Simulation summary

With RPBE + harmonic transition-state theory on rescaled r²SCAN geometries and vibrations, we obtain for diffusion of interstitial boron in cubic zirconium monocarbide (ZrC) in Fm-3m (in 1 bar B2H6 + 1 bar H2, dilute limit assumed, compound phases excluded) (remark: not checked against measurements) a log₁₀[Φ/(atoms m⁻¹ s⁻¹)] at 100 °C of -10.6, a log₁₀[Φ/(atoms m⁻¹ s⁻¹)] at 400 °C of 6.4 and a log₁₀[Φ/(atoms m⁻¹ s⁻¹)] at 800 °C of 14.4.
Calculations on diffusion of interstitial hydrogen in hexagonal niobium diboride (NbB2) in P6/mmm (tunneling neglected, fastest direction, which lies in the (001) plane, at 1 bar H2, assuming a dilute solution and no compound formation) with PBEsol + harmonic transition-state theory on rescaled r²SCAN geometries and vibrations (remark: not checked against measurements; the real crystal is probably full of vacancies, unlike this ideal one) yield a log₁₀[Φ/(atoms m⁻¹ s⁻¹)] at 100 °C of -15.7, a log₁₀[Φ/(atoms m⁻¹ s⁻¹)] at 400 °C of -0.3 and a log₁₀[Φ/(atoms m⁻¹ s⁻¹)] at 800 °C of 6.9.
With r²SCAN+rVV10 + harmonic transition-state theory on rescaled r²SCAN geometries and vibrations, we obtain for diffusion of interstitial nitrogen in cubic nickel disilicide (NiSi2) in Fm-3m (P_N2 = 1 bar, hypothetical dilute solution with compound formation suppressed) (remark: not checked against measurements) a log₁₀[Φ/(atoms m⁻¹ s⁻¹)] at 100 °C of -5.6, a log₁₀[Φ/(atoms m⁻¹ s⁻¹)] at 400 °C of 5.4 and a log₁₀[Φ/(atoms m⁻¹ s⁻¹)] at 800 °C of 10.4.
Calculations on diffusion of interstitial iodine in cubic ruthenium monosilicide (RuSi) in Pm-3m (I_Si at rest (Si ejected), p(I2) = 1 bar, infinite dilution, compound formation suppressed) with r²SCAN + harmonic transition-state theory (remark: not checked against measurements; the small cell strains the interstitial, raising its energy; the small cell strains the saddle, raising its energy; one saddle of the network is mostly a move of host atoms, with an assumed prefactor) yield a log₁₀[Φ/(atoms m⁻¹ s⁻¹)] at 100 °C of -176.1, a log₁₀[Φ/(atoms m⁻¹ s⁻¹)] at 400 °C of -89.9 and a log₁₀[Φ/(atoms m⁻¹ s⁻¹)] at 800 °C of -49.9.
With RPBE + harmonic transition-state theory on rescaled r²SCAN geometries and vibrations, we obtain for diffusion of interstitial nitrogen in trigonal tungsten semicarbide (W2C) in P-31m (stable site: N in place of C, C pushed out, fastest path inside the (001) plane, 1 bar partial pressure of both NH3 and H2, dilute, no compound forming) (remark: not checked against measurements; the lowest interstitial has a host atom off its site, which may take a high barrier to reach; in the undisturbed crystal it would dissolve less, bind to vacancies more strongly and perhaps move faster; one saddle of the network is mostly a move of host atoms, with an assumed prefactor; reaching this path from the most stable site may cost more) a log₁₀[Φ/(atoms m⁻¹ s⁻¹)] at 100 °C of -16.4, a log₁₀[Φ/(atoms m⁻¹ s⁻¹)] at 400 °C of 1.1 and a log₁₀[Φ/(atoms m⁻¹ s⁻¹)] at 800 °C of 9.4.
With r²SCAN+rVV10 + harmonic transition-state theory on rescaled r²SCAN geometries and vibrations, we obtain for diffusion of interstitial fluorine in hexagonal titanium diboride (TiB2) in P6/mmm (direction of maximum diffusivity, lying in (001), in 1 bar HF + 1 bar H2, extrapolated from the dilute limit ignoring compound formation) (remark: not checked against measurements) a log₁₀[Φ/(atoms m⁻¹ s⁻¹)] at 100 °C of -85.4, a log₁₀[Φ/(atoms m⁻¹ s⁻¹)] at 400 °C of -39.5 and a log₁₀[Φ/(atoms m⁻¹ s⁻¹)] at 800 °C of -18.1.
With r²SCAN+rVV10 + harmonic transition-state theory on rescaled r²SCAN geometries and vibrations, we obtain for diffusion of interstitial bromine in hexagonal pentatitanium trisilicide (Ti5Si3) in P63/mcm (along [001], where transport is fastest, 1 bar Br2 atmosphere, treated as an ideal dilute solution without compound formation) (remark: not checked against measurements; one saddle of the network is mostly a move of host atoms, with an assumed prefactor) a log₁₀[Φ/(atoms m⁻¹ s⁻¹)] at 400 °C of -1.8 and a log₁₀[Φ/(atoms m⁻¹ s⁻¹)] at 800 °C of 5.0.
With r²SCAN + harmonic transition-state theory, we obtain for diffusion of interstitial boron in orthorhombic zirconium disilicide (ZrSi2) in Cmcm (in its stable configuration B displaces Si and occupies its site, along [100], where diffusion is fastest, B2H6 and H2 partial pressures of 1 bar each, dilute limit assumed, compound formation neglected) (remark: not checked against measurements; one saddle of the network is mostly a move of host atoms, with an assumed prefactor; an unconverged hop may be higher) a log₁₀[Φ/(atoms m⁻¹ s⁻¹)] at 100 °C of -19.9, a log₁₀[Φ/(atoms m⁻¹ s⁻¹)] at 400 °C of 1.6 and a log₁₀[Φ/(atoms m⁻¹ s⁻¹)] at 800 °C of 11.8.
Calculations on diffusion of interstitial helium in cubic tantalum monocarbide (TaC) in Fm-3m (He partial pressure 1 bar, ideal dilute solution model, compounds not considered) with PBEsol + harmonic transition-state theory on rescaled r²SCAN geometries and vibrations (remark: not checked against measurements; the barrier differs much at the rougher settings that chose the path) yield a log₁₀[Φ/(atoms m⁻¹ s⁻¹)] at 100 °C of -73.6, a log₁₀[Φ/(atoms m⁻¹ s⁻¹)] at 400 °C of -33.5 and a log₁₀[Φ/(atoms m⁻¹ s⁻¹)] at 800 °C of -15.0.